First-principles data

Formula & Symmetry & Case & Method & Remark & Formation energy [eV] \\
\hline
Pd₂Ag₇ & P6̄2m & V_Pd⁰ center, 27-atom supercell, Ag-rich conditions & GGA-PBEsol & doubtful: a reported test of magnetic order or of stability may not show what is said of it & 0.93 \\
CsNiC2N2Br & I4/mmm & neutral N vacancy, 28-atom cell, from the pure elements & HSE & - & 5.27 \\
La3Ti4O12 & Amm2 & neutral Ti-on-La antisite (site 2 of 3), 38-atom cell, from the pure elements & r2SCAN+D3(BJ) & - & 4.34 \\
NaMoO₂ & P1̄ & V_O⁰ center (site 4 of 4), 32-atom host supercell, chemical potentials taken from the elemental phases & r²SCAN & - & 5.57 \\